compound	system	theory	remark	result
perovskite SrTiO3 with 4 Na for Sr and 4 Ta for Ti in 8 formula units	one quasi-random cell, stress-free, space group P1	r2SCAN+rVV10	not checked against measurements	calculated band gap 2.6 eV
hydroxylated α-Al2O3(0001) (15.3 bridging OH/nm²)	band of the antisymmetric deformation of CH3 bonded to C (mixed with the scissor of CH2 bonded to two C; 2 modes per cell) at the reacting site after the step O-H* + Si(nPr)Cl3 → O-Si(nPr)Cl2* + HCl, 1.4 nm² surface cell	rev-vdW-DF2	not checked against measurements; the product may have lower forms	infrared intensity (per cell, field normal to the surface) 7.8 km/mol
dissociation of adsorbed O2 into 2 adsorbed O atoms on Ir(111) at a Cl precoverage of 7.8 nm⁻²	supercell area of 1.03 nm²	harmonic transition-state theory on optB88-vdW//rev-vdW-DF2	the same calculation in rev-vdW-DF2 missed its lab check on clean surfaces' barriers; the layer rearranges into a higher form than its reference, and a lower one may exist; the search may have missed a lower arrangement of the layer	log10 of the forward rate constant in s⁻¹ (200 °C) 11.8; log10 of the forward rate constant in s⁻¹ (300 °C) 12.1; log10 of the forward rate constant in s⁻¹ (400 °C) 12.2; log10 of the backward rate constant in s⁻¹ (300 °C, per site at unit coverages) 2.4
Al2SiO5 in the amorphous state	reaction Al-O + NH3 → Al-NH2 + H-O of one molecule with one Al-O bond, a single typical 1.8 Å bond between the attacked Al (bound to 4 O) and the leaving O (bound to 3 Al, angles to the bond 123° and 127°)	r2SCAN+rVV10	a learned potential made the glass; other bonds change too	zero-point correction to the energy of the molecule beside the bond before it reacts (relative to the free gas and the empty glass) 0.24 eV
aqueous cleavage of the Si-O bond of Si(OH)-O at a corner of the cube Si8O12, whose other corners bear H (a cluster model of SiO2) by water (helped by H3PO4)	1 M etchant plus 3 more explicit water molecules, associative channel, second alternative to the lowest channel identified	PBE0-D3(BJ)/SMD//B3LYP-D4	this method missed its lab check	Gibbs energy barrier at 25 °C (largest rise from the reactants or any minimum reached first) 103.0 kJ/mol
extra carbon atom in an interstitial position near the Al2O3/SiC(0001) boundary (4H polytype)	0.7 Å into the amorphous Al2O3 from interface 1, the Si face, (0001), of 4H-SiC against Al2O3, bonded to 1 C + 3 Si at charge +2, bonded to 4 Si at charge -2	HISS	one site in one model; includes a wider rearrangement of the stack; the defect moves or rebonds away from this site; not converged with the cell's size; its depth differs with its charge; the same calculation in HSE06 missed its lab check	transition level above valence band of 4H-SiC (+2/-2) 2.06 eV
amorphous In-Ga-Zn oxide (In:Ga:Zn = 2:1:3)	Ga atom (bonded to 4 O; 3.39 Å from the defect) at interstitial H (charge +1; as a hydroxyl; nearest metals Zn at 2.4 Å, In at 2.7 Å, In at 2.7 Å, Zn at 2.9 Å and Zn at 3.0 Å)	r²SCAN	such values missed their lab check; a learned potential made the glass	quadrupole coupling C_Q of ⁷¹Ga -10.0 MHz; field-gradient asymmetry η 0.75
Al–F bond cleavage in adsorbed AlF on Rh(100), leaving Al* and F*	-	rev-vdW-DF2	this method missed its lab check	activation barrier from the adsorbed reactant 2.05 eV; energy of the transition state relative to the gas-phase reactant -1.56 eV
(-111) facet of monoclinic HfO2 hydroxylated to 2.3 terminal and 2.3 bridging OH sites per nm²	band of the antisymmetric Si-Cl stretch of Cl bonded to Hf and Si (mixed with the antisymmetric Hf-O stretch of O bonded to three Hf and Si; one mode per cell) at the reacting site after the step O-H* + Si2Cl6 → O-Si(SiCl3)Cl2* + HCl (SiCl3 = trichlorosilyl), 1.3 nm² surface cell	rev-vdW-DF2	such values missed their lab check in r2SCAN+rVV10; the product may have lower forms	harmonic wavenumber 386 cm-1
(0001) face of wurtzite-structure ZnO after hydroxylation, carrying 5.6 OH bridges per nm²	surface Zn atom (bonded to 3 O, and to C of the adsorbate; 1.0 Å below the adsorbate-free surface's top heavy atom) beside reacted AlMe3 (split into C2H6Al (on O) and CH3 (on Zn)), adsorbed at an areal density of 0.92/nm²	r2SCAN ΔSCF on r2SCAN+rVV10 geometries	its lab check passed, but had no case like this; the slab has an unscreened polarization field; the slab's own field lowers the top's lines by roughly 0.2 eV against the substrate's; its calibration, in a metal, may not carry over; other products may be lower	core-level Zn 2p3/2 binding energy (from the vacuum level of the adsorbate-free surface, calibrated to one measured line) 1023.76 eV
amorphous oxide with a metal composition of In:Ga:Zn = 3:2:1	O atom (bonded to 2 In and 1 Ga; 2.76 Å from the defect) at an O vacancy (charge +2; the missing O was bonded to 4 In; nearest metals In at 2.4 Å, In at 2.4 Å, In at 2.6 Å, In at 2.7 Å and Ga at 3.3 Å)	HSE06 on r2SCAN geometries	such values missed their lab check; a learned potential made the glass; includes a lasting rearrangement of the glass	quadrupole coupling C_Q of ¹⁷O 5.30 MHz
single Bi atom adsorbed at an A-type, square-microfaceted step of Pd(111)	-	GGA-PBEsol	the same calculation in r2SCAN+rVV10 missed its lab check on metal adatoms	adsorption energy at the step's foot, from the free atom (negative if bound) -5.479 eV